Simulation summary

compound; space group; system; functional; remark; result
pristine (110) surface of rutile SnO₂; -; ordered monolayer of the carboxylic acid C7H6O2 (R-COOH → RCOO* + H*, R = phenyl, H* on a surface anion), 3.11 molecules/nm², 2 per cell; BEEF-vdW on rev-vdW-DF2 geometries; "not checked against measurements; sensitive to the slab's thickness"; reaction energy per molecule (from the uncoated surface and the gas, negative if favourable) -2.19 eV
aqueous cleavage of the Si-H bond of Si(CH3)3-H (a cluster model of hydrogen-rich SiC or SiCO) by water; -; in neat water with 3 additional explicit waters, direct route without adduct formation; ωB97M-V/SMD//B3LYP-D4; this method missed its lab check; "electronic energy of the reactant complex relative to the separated reactants -18.2 kJ/mol; electronic energy of the first transition state relative to the separated reactants (Si-O forms and Si-H breaks) 137.8 kJ/mol; electronic energy of the intermediate relative to the separated reactants (with the bond broken and a new group on the center) 128.8 kJ/mol; electronic energy of the second transition state relative to the separated reactants (H transfer) 153.8 kJ/mol; electronic energy of the product complex relative to the separated reactants -77.8 kJ/mol"
[Pd(SO₄)₂(H₂O)₂]2- (solvent: water); -; "square planar, singlet, ligand bound by 2 sulfuryl O; ligand, in any protonation state: sulfate"; ωB97M-V/SMD//B3LYP-D4 with no outer waters; -; "Wiberg bond order from Pd to the ligand's sulfuryl O 0.39; Wiberg bond order from Pd to water 0.30"
Mo(NH₃)P(PF₃)₄* → Mo(NH₃)P(PF₃)₃* + PF₃* on the Mo/N-terminated β-Mo₂N(001) surface; -; -; r2SCAN+rVV10//rev-vdW-DF2; the same calculation in rev-vdW-DF2 missed its lab check; activation barrier from the adsorbed reactant 0.99 eV
IGZO (InGaZnO₄); P2/m, monoclinic; v_Ga–Al_Ga, cation-ordered structure, total magnetic moment 0 μB for q = -1 and 1 μB for q = -2, metastable configuration at q = -1; DD-r2SCAN; "one charge is never the lowest (negative U); a lower electronic state was found"; "mass-weighted displacement ΔQ between the charge states (-1/-2) 1.86 amu^½ Å; largest displacement of an atom between the charge states (-1/-2) 0.11 Å"
Sb/Ti(0001) (single adatom); -; -; transition-state theory on PBEsol; "the same calculation in r2SCAN+rVV10 missed its lab check on barriers; the program warned about an electronic state; only a scale, as the barrier is under 3 kT"; "rate per path of hopping in the easiest direction (100 °C) 1.3e+11 s⁻¹; rate per path of hopping in the easiest direction (250 °C) 2.9e+11 s⁻¹; rate per path of hopping in the easiest direction (400 °C) 4.4e+11 s⁻¹"
bare Al(111); -; band of the antisymmetric C-H stretch of CH3 bonded to N (4 modes per cell) at the reacting site before the step SiMe3* → SiMe2* + Me* (earlier: SiMe3(NMe2) dissociates at its bond to NMe2), 1.1 nm² cell; PBEsol; such values missed their lab check in r2SCAN+rVV10; harmonic wavenumber (intensity-weighted mean) 2962 cm-1
palladium silicide (Pd₂Si); P-62m, hexagonal; structure type Fe₂P, tensile axis ∥ [10-10], other σij = 0; r2SCAN; past the first instability in r2SCAN; "transverse strain (along [-12-10], at 20% tensile strain) 1.1 %; transverse strain (along [-12-10], at 22.5% tensile strain) 0.8 %; transverse strain (along [-12-10], at 25% tensile strain) 0.3 %; transverse strain (along [-12-10], at 27.5% tensile strain) -0.2 %; transverse strain (along [-12-10], at 30% tensile strain) -0.8 %; transverse strain (along [-12-10], at 32.5% tensile strain) -1.5 %"
a-InGaZnO (In:Ga:Zn = 1:3:2); -; "O atom (bonded to 2 In and 2 Ga; 4.00 Å from the defect) at interstitial H (charge -1; as a hydroxyl; nearest metals Zn at 2.6 Å, Zn at 2.7 Å, Ga at 2.7 Å, In at 2.8 Å and Ga at 2.9 Å)"; r2SCAN; "such values missed their lab check; a learned potential made the glass; metals trap two of the electrons, and in HSE06 such forms are almost never as stable as charge +1"; "quadrupole coupling C_Q of ¹⁷O -2.87 MHz; field-gradient asymmetry η 0.66"
clean Mo(110); -; "band of the up-and-down vibration of H bonded to three Mo (mixed with the in-plane vibration of H bonded to three Mo; the higher in wavenumber of 2 such; one mode per cell) at the reacting site after the step SiH3* → SiH2* + H* (earlier: SiH4 dissociates at its bond to H), cell area 1.1 nm²"; r2SCAN+rVV10; "such values missed their lab check in r2SCAN+rVV10; the product may have lower forms"; "harmonic wavenumber 1187 cm-1; harmonic wavenumber with D in place of H 843 cm-1"
alpha-quartz silica; P3₂21, trigonal; Hf_Si–Hf_Si, charge +1, spin 1/2, about C1 symmetry, nucleus: Si with 4 O at 1.61 Å, 4.22 Å from the atom with the most spin; r2SCAN on HSE06 geometries; the isotropic part lacks core polarization; "isotropic ²⁹Si hyperfine coupling a -0.52 MHz; axial ²⁹Si hyperfine coupling b (A∥ = a + 2b) -0.26 MHz"
Si dangling bond (backed by two N and one O) with Al in place of the Si near the interface of SiO2 on Si3N4; -; 0.7 Å into the a-Si₃N₄ from interface 2; r2SCAN; "one site in one model; the glass itself may hold the carrier; includes a wider rearrangement of the stack; the same calculation in HSE06 missed its lab check"; transition level above valence band of amorphous Si3N4 (0/-1) 3.10 eV